Compound & Symmetry & Theory & Result \\
\hline
Cu5Pt2Pd5 & C2/m, no. 12 & DFT-r2SCAN & ρλ along the worst axis 16.5 ×10⁻¹⁶ Ω m² \\
MoSb4O12 & I4/mmm, no. 139 & r2SCAN+U & ΘCW -19 K \\